Simulation summary

PBEsol run on Sc3AlN4 [Pm], -3% biaxial strain in the (010) plane (remark: doubtful: it includes the strain energy of another functional's geometry) finished: strain energy = 1.341 meV per atom
PET-MAD-S 1.6 (machine-learned potential) run on VNbCP [P-6m2], -1.6% biaxial strain in the (10-10) plane finished: strain energy = 9.152 meV per atom, mean in-plane stress σ_∥ (positive = tensile) = -7.404 GPa
PBEsol run on AlAs, shear strain of +2.25% between the [110] and [001] directions finished: strain energy = 1.864 meV per atom, shear stress component = 1.156 GPa
Stillinger-Weber (force field) run on wurtzite CdTe, (0001) in-plane biaxial strain of +1.6%, no out-of-plane cell relaxation finished: strain energy = 3.730 meV per atom, mean in-plane stress σ_∥ (positive = tensile) = 1.047 GPa
PBEsol run on BaTiO3 [Amm2, no. 38], biaxial ε_∥ = +2.4%, (100) plane finished: strain energy = 6.340 meV per atom, mean in-plane stress σ_∥ (positive = tensile) = 3.291 GPa
SevenNet-l3i5 (machine-learned potential) run on NaBiF2Br2 [P4mm, no. 99], biaxial ε_∥ = +1%, (001) plane finished: strain energy = 0.639 meV per atom, mean in-plane stress σ_∥ (positive = tensile) = 0.517 GPa
MACE-MPA-0 (machine-learned potential) run on In4P2AsSb [P-4m2, no. 115], biaxial ε_∥ = +1.5%, (001) plane finished: strain energy = 2.419 meV per atom, mean in-plane stress σ_∥ (positive = tensile) = 0.869 GPa
PBE run on Al4PAs2Sb [Pmm2, no. 25], +2.4% uniaxial deformation along [100], cell otherwise fixed finished: strain energy = 5.096 meV per atom, uniaxial stress (tension positive) = 2.772 GPa
PBE run on CsAlO2 [Fd-3m], +2% biaxial strain in the (001) plane, other dimensions held finished: strain energy = 7.720 meV per atom, mean in-plane stress σ_∥ (positive = tensile) = 3.546 GPa
EAM (force field) run on PtCu3Al8 [C222, no. 21], biaxial ε_∥ = +1.5%, (001) plane finished: strain energy = 1.183 meV per atom, mean in-plane stress σ_∥ (positive = tensile) = 0.770 GPa
bond-order (force field) run on Cd3Se2Te [P3m1, no. 156], biaxial ε_∥ = +1%, (0001) plane finished: strain energy = 1.468 meV per atom, mean in-plane stress σ_∥ (positive = tensile) = 0.782 GPa
MACE-MPA-0+D3(BJ) (machine-learned potential) run on NaOH [Pbcm, no. 57], biaxial ε_∥ = +1.5%, (010) plane (remark: doubtful: it relaxed to a cell whose proportions differ from the given one's by over 8%) finished: strain energy = 0.997 meV per atom, mean in-plane stress σ_∥ (positive = tensile) = 1.107 GPa
LDA run on BiSb3Se2Te4 [R3m, no. 160], biaxial ε_∥ = -3%, (0001) plane finished: strain energy = 14.73 meV per atom, mean in-plane stress σ_∥ (positive = tensile) = -2.697 GPa
LDA run on Zr2GeSiO8 [P-4m2], +1.5% biaxial strain in the (100) plane finished: strain energy = 3.430 meV per atom, mean in-plane stress σ_∥ (positive = tensile) = 1.537 GPa
GFN1-xTB (tight binding) run on MoSSe, 2D slab, both in-plane lattice constants changed by +2% finished: strain energy = 7.725 meV per atom, mean in-plane 2D stress (positive = tensile) = 1.883 N/m
MACE-MPA-0 (machine-learned potential) run on YSc4InN6 [Amm2, no. 38], (001) in-plane biaxial strain of +2.4%, no out-of-plane cell relaxation finished: strain energy = 15.47 meV per atom, mean in-plane stress σ_∥ (positive = tensile) = 6.794 GPa
PBE run on Nb2O5 [Cmmm, no. 65], +2.4% uniaxial deformation along [100], cell otherwise fixed finished: strain energy = 7.922 meV per atom, uniaxial stress (tension positive) = 7.335 GPa
PET-MAD-S 1.6+D3(BJ) (machine-learned potential) run on Na3Li3Cl4I2 [P2/m, no. 10], biaxial ε_∥ = +1.5%, (100) plane finished: strain energy = 1.606 meV per atom, mean in-plane stress σ_∥ (positive = tensile) = 0.746 GPa
PBEsol run on rutile SnO2 [P42/mnm, no. 136], biaxial ε_∥ = -2%, (110) plane finished: strain energy = 17.04 meV per atom, mean in-plane stress σ_∥ (positive = tensile) = -11.50 GPa
PBE run on Y4AsO4Cl [P2/m], -1% uniaxial strain along [010] finished: strain energy = 0.768 meV per atom, uniaxial stress (tension positive) = -1.375 GPa
PET-MAD-S 1.6 (machine-learned potential) run on Hg2STe [P3m1, no. 156], (0001) in-plane biaxial strain of +2%, no out-of-plane cell relaxation finished: strain energy = 6.913 meV per atom, mean in-plane stress σ_∥ (positive = tensile) = 1.723 GPa
PBEsol run on AuIn2Sn2Sb [R3m, no. 160], biaxial ε_∥ = -1.2%, (0001) plane (remark: doubtful) finished: strain energy = 1.510 meV per atom
rev-vdW-DF2 run on CaH4ZnO4, sheet, +0.5% biaxial strain in its plane finished: strain energy = 0.225 meV per atom, mean in-plane 2D stress (positive = tensile) = 0.355 N/m
EAM (force field) run on CoNiCu2 [P3m1, no. 156], (0001) in-plane biaxial strain of -2.4%, no out-of-plane cell relaxation finished: strain energy = 16.58 meV per atom, mean in-plane stress σ_∥ (positive = tensile) = -10.31 GPa
PBEsol+D3(BJ)-ATM run on InAs, biaxial ε_∥ = +2.25%, (110) plane finished: strain energy = 9.391 meV per atom, mean in-plane stress σ_∥ (positive = tensile) = 2.428 GPa
r²SCAN run on HfZr2TiO8 [P2/m, no. 10], biaxial ε_∥ = -1%, (001) plane finished: strain energy = 2.359 meV per atom, mean in-plane stress σ_∥ (positive = tensile) = -3.104 GPa
MACE-MPA-0 (machine-learned potential) run on C14 TiMn2, biaxial ε_∥ = +1.2%, (0001) plane finished: strain energy = 3.100 meV per atom, mean in-plane stress σ_∥ (positive = tensile) = 3.200 GPa
PET-OMat-S+D3(BJ) (machine-learned potential) run on AsSI [Pnma, no. 62], biaxial ε_∥ = -1%, (001) plane finished: strain energy = 1.087 meV per atom, mean in-plane stress σ_∥ (positive = tensile) = -0.623 GPa
PET-MAD-S 1.6 (machine-learned potential) run on Sn2GeSi2 [R3m, no. 160], biaxial ε_∥ = -2%, (0001) plane finished: strain energy = 8.555 meV per atom, mean in-plane stress σ_∥ (positive = tensile) = -2.667 GPa
PET-OMAD-S (machine-learned potential) run on PtSe2, 2D slab, uniaxial strain of +1% in the sheet plane, transverse to the shortest primitive vector finished: strain energy = 0.610 meV per atom, uniaxial stress (tension positive) = 0.486 N/m
GFN1-xTB (tight binding) run on SiGe [P-6m2, no. 187], (10-10) in-plane biaxial strain of -1.5%, no out-of-plane cell relaxation finished: strain energy = 6.211 meV per atom, mean in-plane stress σ_∥ (positive = tensile) = -2.972 GPa
LDA run on CdZnTe2 [P3m1, no. 156], biaxial ε_∥ = +3%, (0001) plane finished: strain energy = 14.63 meV per atom, mean in-plane stress σ_∥ (positive = tensile) = 2.468 GPa